Computed values

the second transition state in the aqueous cleavage of the Hf-O bond of Hf(OH)F2-OHf(OH)3 (a cluster model of HfO2) by HCl, 3 further explicit waters, etchant at 1 mol/L, its parts already together, a path on which the metal first binds the new group; at this point: Hf-O breaks / B3LYP-D4/C-PCM / internuclear distance of the scissile Hf–O bond to the leaving group: 3.240 Å / imag. freq. (abs. value): 86 1/cm
first transition state in the aqueous cleavage of the Hf-O bond of Hf(OSiH3)2(OH)-OSiH3 (a cluster model of a silicate of Hf) by HF with H3O⁺, 3 further explicit waters, etchant at 1 mol/L, its parts already together, a path on which the metal first binds the new group; at this point: Hf-F forms and H transfer / B3LYP-D4/C-PCM / internuclear distance of the scissile Hf–O bond to the leaving group: 1.985 Å / imag. freq. (abs. value): 87 1/cm / forming Hf–F bond distance: 2.822 Å / ∠(incoming group···central atom–leaving group): 70 degrees
gas-phase reaction Hf(MeCp)2(CH3)2 + SiF(OH)(OSiH3)2 → Hf(OSiF(OSiH3)2)(MeCp)2(CH3) + CH4, second reactant: a molecular model of a silanol beside a fluoride; surface modeled: silica / ωB97X-D3(BJ) / new Hf–O bond length in the first product: 1.99 Å / Mayer bond index for the Hf-O bond formed in the first product: 0.84 / Hf Hirshfeld charge (first product): 0.58 e / H-C bond length in the second product (bond formed by the reaction): 1.10 Å / Mayer bond order (MBO) of the newly formed H–C bond in the second product: 1.00
gas-phase protolysis Hf(N(CH3)2)3Cp + HCOOH → Hf(N(CH3)2)2(HCOO)Cp + HN(CH3)2 / ωB97X-D3(BJ) / new Hf–O bond length in the first product: 2.27 Å / Mayer bond index for the Hf-O bond formed in the first product: 0.96 / Hf Hirshfeld charge (first product): 0.63 e / H-N bond length in the second product (bond formed by the reaction): 1.01 Å / Mayer bond order (MBO) of the newly formed H–N bond in the second product: 0.98